{"formula": "20-micron zincblende BN film with a doping level of 4 x 10^15 cm^-3", "xc": "PBE bands corrected to HSE06 with PBE electron-phonon scattering, in energy-diffusion and device equations", "breakdown voltage [V]": 5930}
{"formula": "10 µm zinc-blende BN layer doped at 5×10¹⁶ cm⁻³", "xc": "Quantum ESPRESSO (PBE)", "breakdown voltage [V]": 1020, "field at which the electron impact ionization coefficient reaches 10⁴ cm⁻¹ [MV/cm]": 7.22, "threshold energy for hole-initiated impact ionization [eV]": 6.37}
{"formula": "1e15 cm⁻³ doped Al3GaAs4 of thickness 0.8 µm", "xc": "VASP (PBE)", "breakdown voltage [V]": 30.9, "decimal logarithm of the current density due to tunnelling at breakdown [A/cm²]": -17.9, "drift velocity of electrons at breakdown [10⁷ cm/s]": 0.624, "electric field for a hole ionisation coefficient of 10⁴ cm⁻¹ [MV/cm]": 0.408}
{"formula": "10 µm of 3C-SiC, doped to 2e16 cm⁻³", "xc": "Quantum ESPRESSO (PBE)", "breakdown voltage [V]": 216, "critical field Ec [MV/cm]": 1.23, "field at which the electron impact ionization coefficient reaches 10⁴ cm⁻¹ [MV/cm]": 1.01}
{"formula": "20 µm of 4H-AlGaN2, doped to 2e15 cm⁻³", "xc": "PBE bands corrected to HSE06 with PBE electron-phonon scattering, in energy-diffusion and device equations", "breakdown voltage [V]": 5920, "critical field Ec [MV/cm]": 3.36}
{"formula": "1e15 cm⁻³ doped AlGaAs2 of thickness 1.15 µm", "xc": "VASP (PBE)", "breakdown voltage [V]": 37.2, "decimal logarithm of the current density due to tunnelling at breakdown [A/cm²]": -9.35, "drift velocity of electrons at breakdown [10⁷ cm/s]": 0.591, "electric field for a hole ionisation coefficient of 10⁴ cm⁻¹ [MV/cm]": 0.347}
{"formula": "1e15 cm⁻³ doped Ga4As3P of thickness 0.5 µm", "xc": "diode avalanche simulation with ionisation coefficients from HSE06-matched PBE bands and PBE phonons", "breakdown voltage [V]": 20.7}
{"formula": "20 µm 4H-BP drift layer doped at 7×10¹⁵ cm⁻³", "xc": "PBE bands corrected to HSE06 with PBE electron-phonon scattering, in energy-diffusion and device equations", "breakdown voltage [V]": 481, "critical field Ec [MV/cm]": 1.12}